First-principles data

| Formula | Space group | Case | Theory | Result |
|---|---|---|---|---|
| BaPb$_{2}$SrO$_{4}$ | Cmmm, No. 65 | - | MACE-MPA-0 (machine-learned potential) | G$_{H}$ 37.24 GPa; Young's modulus (Voigt–Reuss–Hill average) 96.78 GPa; highest zone-center phonon frequency of the computed cell 374.7 cm-1; Poisson's ratio ν$_{H}$ in the Hill approximation 0.299; polycrystalline longitudinal sound velocity 4.110 km/s; transverse wave speed c$_{T}$ in a polycrystalline solid 2.199 km/s |
| MgAg$_{2}$GeTe$_{4}$ | I$\bar{4}$2m, No. 121 | neutral Mg antisite on the Ge site, 32-atom host supercell | HISS | computed electronic gap between occupied and empty levels 0.000 eV; total spin moment per cell 2 μB; largest on-site spin moment 0.156 μB |